Crystal  Case  Functional  Remark  Result
a 5-layer stack of MoS2 in AbA BaB CbC BaB AbA stacking  sites lettered from the bottom, anions in capitals  rev-vdW-DF2  not checked against measurements  in-plane lattice constant held at the single-layer value 3.163 Å; interlayer binding energy per interface 22.72 meV/Å²; out-of-plane potential difference (top minus bottom, in vacuum) 0.0 mV; P_2D (out of plane, positive upward) 0.000 pC/m
stack of MoSe2, MoSe2 and WSe2 (bottom to top) in AbA BcB CaC stacking  sites labeled bottom to top, uppercase for anions and lowercase for cations, strained to the same lattice parameter  optB86b-vdW  not checked against measurements  cell parameter a 3.293 Å; interlayer binding energy per interface 24.89 meV/Å²; out-of-plane potential difference (top minus bottom, in vacuum) -63.7 mV; P_2D (out of plane, positive upward) -0.564 pC/m
180°-twisted (antiparallel) HfSe₂ bilayer whose stacking slides from AbC AcB to AbC BaC  under -2% biaxial strain, stacking listed bottom to top, anions in uppercase  rev-vdW-DF2  not checked against measurements  a (fixed at the monolayer value for the given strain) 3.659 Å; single-layer 2D elastic constant C11 81.8 N/m; single-layer 2D elastic constant C12 17.9 N/m
antiparallel bilayer of GaSe sliding from AbbA BaaB to AbbA CbbC stacking  stacking sequence read from the bottom up, capital letters denote anions  r²SCAN+rVV10  -  in-plane lattice constant held at the single-layer value 3.751 Å
a stack of MoS2, MoS2 and WS2 (bottom to top) in AbA CaC AbA stacking  sites lettered from the bottom, anions in capitals, strained to a common lattice  optB86b-vdW  not checked against measurements  cell parameter a 3.164 Å; interlayer binding energy per interface 25.12 meV/Å²; out-of-plane potential difference (top minus bottom, in vacuum) 37.1 mV; P_2D (out of plane, positive upward) 0.328 pC/m
bilayer of H-MoSTe (S-Mo-Te from the bottom) on MoSe2 sliding from AbA BcB to AbA CaC stacking  sites labeled bottom to top, uppercase for anions and lowercase for cations, strained to the same lattice parameter  rev-vdW-DF2  not checked against measurements  cell parameter a 3.317 Å; electrostatic potential step change (top − bottom, in vacuum) 152.4 mV; switchable 2D polarization (half the absolute change in out-of-plane dipole moment per unit area) 0.675 pC/m
bilayer of α-In2Se3-type In2S3 (fourfold side down) sliding from AbBcA BaAcB to AbBcA CbBaC stacking  stacking sequence read from the bottom up, capital letters denote anions  optB86b-vdW  not checked against measurements; a layer's own planes slip at some shifts, so it may keep its form only by symmetry  in-plane lattice constant held at the single-layer value 3.882 Å
parallel bilayer of SnS2 sliding from AbC AbC to AbC BcA stacking  stacking sequence read from the bottom up, capital letters denote anions  rev-vdW-DF2  not checked against measurements  in-plane lattice constant held at the single-layer value 3.676 Å
180°-twisted (antiparallel) ZrSe₂ bilayer whose stacking slides from AbC AcB to AbC BaC  2 GPa out-of-plane compression, bottom-to-top site notation, anions capitalized  optB86b-vdW  not checked against measurements  in-plane lattice constant held at the single-layer value 3.763 Å; electrostatic potential step change (top − bottom, in vacuum) -208.1 mV; switchable 2D polarization (half the absolute change in out-of-plane dipole moment per unit area) 0.921 pC/m; single-layer 2D elastic constant C11 67.9 N/m; single-layer 2D elastic constant C12 13.0 N/m
few-layer WS₂ (5 layers, AbA BaB AcA CbC BcB stacking order)  stacking sequence read from the bottom up, capital letters denote anions  LDA  not checked against measurements  in-plane lattice constant held at the single-layer value 3.131 Å; out-of-plane potential difference (top minus bottom, in vacuum) -157.9 mV; P_2D (out of plane, positive upward) -1.398 pC/m
antiparallel bilayer of InSe sliding from AbbA BaaB to AbbA CbbC stacking  stacking sequence read from the bottom up, capital letters denote anions  r²SCAN+rVV10  -  in-plane lattice constant held at the single-layer value 4.005 Å
parallel bilayer of SnS2 on H-MoTe2 sliding from AbA BcA to AbA CaB stacking  sites labeled bottom to top, uppercase for anions and lowercase for cations, strained to the same lattice parameter  r²SCAN+rVV10  not checked against measurements  cell parameter a 3.593 Å; biaxial strain of the H-MoTe2 layer 1.6 %; biaxial strain in the SnS₂ layer -1.71 %
4-layer stack of BN in Ab Ca Ac Ca stacking  stacking sequence read from the bottom up, capital letters denote anions  r²SCAN+rVV10  -  in-plane lattice constant held at the single-layer value 2.498 Å
bilayer of H-WSTe (Te-W-S from the bottom) on WSe2 sliding from AbA BcB to AbA CaC stacking  sites labeled bottom to top, uppercase for anions and lowercase for cations, strained to the same lattice parameter  r²SCAN+rVV10  not checked against measurements  cell parameter a 3.326 Å; biaxial strain in the WSe₂ layer 0.68 %; biaxial strain of the H-WSTe (Te-W-S from the bottom) layer -0.72 %; magnitude of the electrostatic potential step across a lone H-WSTe layer on this lattice 1.475 V; electrostatic potential step change (top − bottom, in vacuum) 66.7 mV; switchable 2D polarization (half the absolute change in out-of-plane dipole moment per unit area) 0.295 pC/m
monolayer of HfS₂ sliding over an identically oriented ZrS₂ monolayer from the AbC AbC to the AbC BcA arrangement  sites labeled bottom to top, uppercase for anions and lowercase for cations, strained to the same lattice parameter  LDA  not checked against measurements  cell parameter a 3.585 Å; electrostatic potential step change (top − bottom, in vacuum) -25.9 mV; switchable 2D polarization (half the absolute change in out-of-plane dipole moment per unit area) 0.115 pC/m; sliding barrier (out of AbC AbC stacking) 39.62 meV per unit cell; sliding barrier per area (out of AbC AbC stacking) 3.560 meV/Å²; sliding barrier (out of AbC BcA stacking) 0.67 meV per unit cell
4-layer stack of WSi2N4 in AbBcBbA BcCaCcB CaAbAaC AbBcBbA stacking  stacking sequence read from the bottom up, capital letters denote anions  r²SCAN+rVV10  -  in-plane lattice constant held at the single-layer value 2.895 Å
single-layer In₂Se₃ (α-In₂Se₃ prototype)  -2% in-plane biaxial strain, relaxed starting from a polar phase, metal coordination number 4 in the lower sublayer and 6 in the upper  LDA  not checked against measurements; another form is lower than the polar one  cell parameter a 3.905 Å; height difference h between the uppermost and lowermost atomic planes 6.81 Å; height of the middle anion above the metals' mean 0.411 Å; P_2D (out of plane, positive upward) -11.34 pC/m; electrostatic potential jump across the slab, top minus bottom vacuum -1.281 V; mean in-plane 2D stress (positive if tensile) -2.18 N/m
180°-twisted (antiparallel) HfS₂ bilayer whose stacking slides from AbC AcB to AbC BaC  under +4% biaxial strain, stacking listed bottom to top, anions in uppercase  optB86b-vdW  not checked against measurements  a (fixed at the monolayer value for the given strain) 3.757 Å; electrostatic potential step change (top − bottom, in vacuum) -5.1 mV; switchable 2D polarization (half the absolute change in out-of-plane dipole moment per unit area) 0.023 pC/m; single-layer 2D elastic constant C11 66.3 N/m; single-layer 2D elastic constant C12 6.5 N/m
WSe₂ (3 layers, stacked AbA CaC AcA)  stacking sequence read from the bottom up, capital letters denote anions  LDA  not checked against measurements  in-plane lattice constant held at the single-layer value 3.252 Å; out-of-plane potential difference (top minus bottom, in vacuum) 65.9 mV; P_2D (out of plane, positive upward) 0.583 pC/m
180°-twisted (antiparallel) PtSe₂ bilayer whose stacking slides from AbC AcB to AbC BaC  under -2% biaxial strain, stacking listed bottom to top, anions in uppercase  LDA  not checked against measurements  a (fixed at the monolayer value for the given strain) 3.605 Å; electrostatic potential step change (top − bottom, in vacuum) -217.6 mV; switchable 2D polarization (half the absolute change in out-of-plane dipole moment per unit area) 0.963 pC/m; sliding energy barrier 33.43 meV per unit cell; sliding barrier per area ΔE/A 2.970 meV/Å²; maximum shear stress along the interlayer sliding path 734 MPa
a 5-layer stack of H-MoTe2 in AbA CaC AbA CaC AbA stacking  sites lettered from the bottom, anions in capitals  rev-vdW-DF2  not checked against measurements  in-plane lattice constant held at the single-layer value 3.523 Å; interlayer binding energy per interface 22.81 meV/Å²; out-of-plane potential difference (top minus bottom, in vacuum) 0.0 mV; P_2D (out of plane, positive upward) 0.000 pC/m
PtSe₂ on HfSe₂ (antiparallel heterobilayer, AbC AcB → AbC BaC sliding)  sites labeled bottom to top, uppercase for anions and lowercase for cations, strained to the same lattice parameter  rev-vdW-DF2  not checked against measurements  cell parameter a 3.723 Å; electrostatic potential step change (top − bottom, in vacuum) -155.4 mV; switchable 2D polarization (half the absolute change in out-of-plane dipole moment per unit area) 0.688 pC/m
a bilayer of WSSe (S-W-Se from the bottom) on MoSSe (Se-Mo-S from the bottom) sliding from AbA BaB to AbA CbC stacking  sites lettered from the bottom, anions in capitals, strained to a common lattice  optB86b-vdW  not checked against measurements  cell parameter a 3.229 Å; electrostatic potential step change (top − bottom, in vacuum) 3.7 mV; switchable 2D polarization (half the absolute change in out-of-plane dipole moment per unit area) 0.017 pC/m
parallel-aligned MoSe₂ bilayer undergoing in-plane interlayer translation from AbA BcB to AbA CaC registry  stacking sequence read from the bottom up, capital letters denote anions  LDA  not checked against measurements  in-plane lattice constant held at the single-layer value 3.244 Å; electrostatic potential step change (top − bottom, in vacuum) 139.3 mV; switchable 2D polarization (half the absolute change in out-of-plane dipole moment per unit area) 0.617 pC/m; sliding energy barrier 20.42 meV per unit cell; sliding barrier per area ΔE/A 2.241 meV/Å²; maximum shear stress along the interlayer sliding path 613 MPa
CuInP₂S₆-structured CuInP₂S₆ in the monolayer limit  initially polar structure relaxed under -2% biaxial strain, P pointing up  LDA  not checked against measurements  cell parameter a 5.866 Å; height difference h between the uppermost and lowermost atomic planes 3.36 Å; P_2D (out of plane, positive upward) 3.510 pC/m; electrostatic potential jump across the slab, top minus bottom vacuum 0.396 V; mean in-plane 2D stress (positive if tensile) -2.35 N/m
a bilayer of WSSe (S-W-Se from the bottom) on WSSe (Se-W-S from the bottom) sliding from AbA BcB to AbA CaC stacking  sites lettered from the bottom, anions in capitals  LDA  not checked against measurements  in-plane lattice constant held at the single-layer value 3.191 Å; electrostatic potential step change (top − bottom, in vacuum) 191.3 mV; switchable 2D polarization (half the absolute change in out-of-plane dipole moment per unit area) 0.847 pC/m; sliding energy barrier 19.24 meV per unit cell; sliding barrier per area ΔE/A 2.182 meV/Å²; maximum shear stress along the interlayer sliding path 608 MPa
parallel-oriented vdW heterobilayer of PtSe₂ on GaSe whose stacking order changes from AbbA BcA to AbbA CaB by in-plane translation  sites labeled bottom to top, uppercase for anions and lowercase for cations, strained to the same lattice parameter  LDA  not checked against measurements  cell parameter a 3.693 Å; electrostatic potential step change (top − bottom, in vacuum) 166.7 mV; switchable 2D polarization (half the absolute change in out-of-plane dipole moment per unit area) 0.738 pC/m; sliding barrier (out of AbbA CaB stacking) 21.92 meV per unit cell; sliding barrier per area (out of AbbA CaB stacking) 1.856 meV/Å²; sliding barrier (out of AbbA BcA stacking) 20.55 meV per unit cell
antiparallel bilayer of GaSe-type AlTe on InSe sliding from AbbA BaaB to AbbA CbbC stacking  sites labeled bottom to top, uppercase for anions and lowercase for cations, strained to the same lattice parameter  optB86b-vdW  not checked against measurements  cell parameter a 4.053 Å; electrostatic potential step change (top − bottom, in vacuum) 21.2 mV; switchable 2D polarization (half the absolute change in out-of-plane dipole moment per unit area) 0.094 pC/m
180°-twisted (antiparallel) SnSe₂ bilayer whose stacking slides from AbC AcB to AbC BaC  under -2% biaxial strain, stacking listed bottom to top, anions in uppercase  optB86b-vdW  not checked against measurements  a (fixed at the monolayer value for the given strain) 3.754 Å; electrostatic potential step change (top − bottom, in vacuum) -47.7 mV; switchable 2D polarization (half the absolute change in out-of-plane dipole moment per unit area) 0.211 pC/m; single-layer 2D elastic constant C11 73.5 N/m; single-layer 2D elastic constant C12 20.2 N/m
a bilayer of PtSSe (S-Pt-Se from the bottom) on H-MoTe2 sliding from AbA BcA to AbA CaB stacking  sites lettered from the bottom, anions in capitals, strained to a common lattice  rev-vdW-DF2  not checked against measurements  cell parameter a 3.573 Å; electrostatic potential step change (top − bottom, in vacuum) 190.6 mV; switchable 2D polarization (half the absolute change in out-of-plane dipole moment per unit area) 0.844 pC/m
bilayer of GaSe-type Ga2SSe (Se-Ga-Ga-S from the bottom) on H-MoTe2 sliding from AbA BccB to AbA CaaC stacking  sites labeled bottom to top, uppercase for anions and lowercase for cations, strained to the same lattice parameter  LDA  not checked against measurements  cell parameter a 3.539 Å; electrostatic potential step change (top − bottom, in vacuum) 81.8 mV; switchable 2D polarization (half the absolute change in out-of-plane dipole moment per unit area) 0.362 pC/m; sliding barrier (out of AbA BccB stacking) 22.99 meV per unit cell; sliding barrier per area (out of AbA BccB stacking) 2.119 meV/Å²; sliding barrier (out of AbA CaaC stacking) 11.59 meV per unit cell
180°-twisted (antiparallel) PtS₂ bilayer whose stacking slides from AbC AcB to AbC BaC  under -4% biaxial strain, stacking listed bottom to top, anions in uppercase  optB86b-vdW  not checked against measurements  a (fixed at the monolayer value for the given strain) 3.402 Å; electrostatic potential step change (top − bottom, in vacuum) -175.7 mV; switchable 2D polarization (half the absolute change in out-of-plane dipole moment per unit area) 0.778 pC/m; single-layer 2D elastic constant C11 92.0 N/m; single-layer 2D elastic constant C12 32.8 N/m